{"compound": "Si dangling bond back-bonded to three Si atoms near the SiO2/Si(001) interface (model 3)", "system": "0.8 Å into the Si from interface 2, total charge 0, reaction: Si• + HF → Si-F + H", "method": "r²SCAN", "remark": "one path at one site in one model; the released atom ends up bonded, not free; the products have a lower arrangement; not checked against measurements", "EFS − E(DB⁰) − E(HF, gas) [eV]": -0.50}